Computed values

| formula | symmetry | case | method | enthalpy of dissolution per Sn atom [eV] | E_sol(Sn) at the solubility limit [eV] | change in supercell volume due to one Sn atom [Å^3] |
|---|---|---|---|---|---|---|
| hexagonal B1 Co6 Si2 | P-62m, No. 189 | dilute Sn impurity | DFT-r2SCAN | 1.61 | 1.61 | 10.0 |
| orthorhombic B1 Hf3 N2 | Immm, No. 71 | dilute Sn impurity | DFT-r2SCAN | 5.01 | 5.73 | 3.2 |
| triclinic Ni7 Pt1 Si8 | P-1, No. 2 | dilute Sn impurity | DFT-r2SCAN | 0.83 | 0.96 | 8.5 |
| tetragonal Co4 Ge6 Mn1 | I-42m, No. 121 | dilute Sn impurity | DFT-r2SCAN | 0.31 | 0.31 | 5.5 |
| hexagonal B4 Hf1 V1 | P6/mmm, No. 191 | dilute Sn impurity | DFT-r2SCAN | 4.09 | 4.09 | 3.3 |